Calculated properties

1. trigonal HfZrN₂ (P3m1, no. 156): DFT-r2SCAN (remark: doubtful: it includes the strain energy of another functional's geometry) E − E(P-6m2 order, 25% unlike pairs) -0.099 meV per atom
2. orthorhombic TaNbN₂ (Ama2, no. 40): DFT-r2SCAN (remark: doubtful: it includes the strain energy of another functional's geometry) E − E(P-6m2 order, 25% unlike pairs) 0.460 meV per atom